Computed values

1. K₂Cu₂ThS₄ (space group C2/m, #12): r2SCAN ionisation energy of a hydrogen-like donor 217.2 meV, hydrogenic donor radius 3.1 Å, ε_static (point-charge screening) 10.7
2. Pt₇In (space group Fm3̄m, #225): r2SCAN computed band gap 0.00 eV
3. Ba₄Ta₂O₉ (space group P321, #150): a search for surface states (r2SCAN) computed in-gap extent of occupied surface states above the bulk VBM 0.22 eV
4. NaCaRuGe₂ (space group C2/m, #12): r2SCAN ρ 4.86 g/cm^3, E_compound − E_competing phases 71 meV per atom, atomisation energy per atom 3.85 eV per atom, electronic DOS g(E_F) 0.47 per eV per atom